Simulation summary

[r²SCAN] Sc₂TiZn [P4/mmm]: E_f = -0.15 eV atom⁻¹
[rVV10] ScBiS3 [R3c] (remark: doubtful: it includes the strain energy of another functional's geometry): E_f = -1.26 eV atom⁻¹
[WC] InGa₂BSb₄ [Pm] (remark: doubtful: it includes the strain energy of another functional's geometry): E_f = 0.14 eV atom⁻¹
[rev-vdW-DF2] Hf₃S₂Se₂Te₂ [C2/m]: E_f = -1.31 eV atom⁻¹
[rVV10] TaSnSSe₃ [P3m1]: E_f = -0.54 eV atom⁻¹
[PET-MAD-S 1.6 (machine-learned potential)] Al₄P₃N [P4̄3m]: E_f = -0.77 eV atom⁻¹
[PET-OMat-S (machine-learned potential)] Hf₂Ta₂CN₂ [Imm2]: E_f = -1.13 eV atom⁻¹
[HSE06] ZnIn₂ [Cmmm] (remark: doubtful: it includes the strain energy of another functional's geometry): E_f = 0.10 eV atom⁻¹
[LDA] CaMnS₂O₈ [C2/m] (remark: doubtful: it includes the strain energy of another functional's geometry): E_f = -2.07 eV atom⁻¹
[HSE06] LaYAuGe [Amm2]: E_f = -0.92 eV atom⁻¹
[rSCAN] TaNbCuNi [P4mm]: E_f = -0.03 eV atom⁻¹
[SevenNet-0 (machine-learned potential)] InGa₄N₂As₃ [R3m]: E_f = -0.02 eV atom⁻¹